Computed values

r2SCAN+rVV10 predicts that Cl2Hg3Se2 (No. 199) has an electron effective mass of 0.32 m_e.
r2SCAN+rVV10 gives Mn4SSe3 (No. 215) an electron effective mass of 1.14 m_e.
r2SCAN+rVV10 predicts that Br4NbOTl (No. 5) has an electron effective mass of 1.04 m_e.
r2SCAN+D3 gives BiBrI2 (No. 62) an electron effective mass of 0.71 m_e.